Calculated properties

Calculations on the breaking of the Si-O bond in a cluster model of SiO2, SiF3-OSiH3, by H3PO4 with H3O⁺ participation in the aqueous phase (3 more waters included explicitly, 1 mol dm⁻³ etchant with its components already associated, proceeds associatively) with r²SCAN-D4/SMD//B3LYP-D4 (remark: this method missed its lab check) yield a ΔG of the reactant complex vs. separated reactants (25 °C) of 22.3 kJ mol⁻¹, a ΔG_TS1 relative to the sum of the isolated reactants (Si–O bond making, T = 25 °C) of 33.3 kJ mol⁻¹, a free-energy difference at 25 °C (first intermediate, an adduct, minus separated reactants) of 13.7 kJ mol⁻¹, a Gibbs free energy of the second transition state (H transfer) relative to the separated reactants at 25 °C of 27.7 kJ mol⁻¹, a second-intermediate free energy referenced to the free reactants (adduct, 25 °C) of 27.8 kJ mol⁻¹ and a Gibbs free energy of the product complex relative to the separated reactants at 25 °C of 25.3 kJ mol⁻¹. Calculations on a Ga atom (bonded to 5 O; 3.63 Å from the defect) at interstitial H (charge -1; as H on metal; nearest metals Zn at 1.7 Å, Ga at 1.7 Å, Zn at 3.1 Å, Ga at 3.2 Å and Zn at 3.2 Å) in amorphous Ga-Zn mixed oxide with a molar Ga-to-Zn ratio of 5:1 with LAK on r²SCAN geometries (remark: such values missed their lab check; a learned potential made the glass; usually not the lowest form at this charge; includes a lasting rearrangement of the glass) yield a ⁷¹Ga quadrupole coupling C_Q (eQV_zz/h) of 12.7 MHz.